DFT results

TaN (Fm3̄m), unsupported 3.08-nm-thick nanosheet with (100) faces, made, decomposed using atomic-sphere projections, conduction along [011] at 300 K, film of 14 atomic planes by r2SCAN (remark: partly reconstructed from the ideal cut) -> fraction of the ballistic conductance carried by surface states (more than 75% of their weight within 5 Å of the surface) 3 %